DFT results

According to r²SCAN+rVV10, BaRuSb3 [I4mm] has a heat of formation of -0.59 eV per atom.
At the r²SCAN level, CaLaH4F [R3m] shows a heat of formation of -1.40 eV per atom.
According to r²SCAN+rVV10, NaBa3SiSb [Pmn21] has a heat of formation of -0.74 eV per atom.
According to r²SCAN, ScZr3Ni2 [Cmmm] has a heat of formation of -0.29 eV per atom.
At the r²SCAN+rVV10 level, Bi2BrF7 [Imm2] shows a heat of formation of -2.16 eV per atom.
According to r²SCAN, Sr3CdZn5O9 [Cc] has a heat of formation of -2.02 eV per atom.
According to r²SCAN, PtAu2 [I4/mmm] has a heat of formation of 0.03 eV per atom.
According to vdW-DF3-opt2, zirconium pyrophosphate (ZrP2O7) [R-3] has a heat of formation of -2.73 eV per atom.
At the r²SCAN level, inverse perovskite Ti3InN shows a heat of formation of -0.98 eV per atom.
According to PBE, lithium borohydride (LiBH4) [I-4] has a heat of formation of -0.31 eV per atom. In the lab, LiBH4 (Pnma) shows a formation enthalpy of -0.3296 eV/atom (298 K).
At the vdW-DF-cx level, Pb2SnCl6 [P-62m] shows a heat of formation of -1.24 eV per atom.
At the r²SCAN level, YCoGe2 [Cmcm] shows a heat of formation of -0.61 eV per atom.
According to PBEsol, LiScRhGe [F-43m] has a heat of formation of -0.75 eV per atom.
At the PBEsol level, Ca2PbCl6 [P-31m] shows a heat of formation of -2.02 eV per atom.
At the r²SCAN level, Y2RhAg [P4/mmm] shows a heat of formation of -0.60 eV per atom.
At the r²SCAN+rVV10 level, CsTlTeS2 [Cc] shows a heat of formation of -0.65 eV per atom.